Simulation summary

Formula; Symmetry; Method; Remark; Density of electronic states g(E) within roughly 0.2 eV on either side of the Fermi level [states/eV per atom]
TaVN2; P-6m2, hexagonal; WC; doubtful; 0.093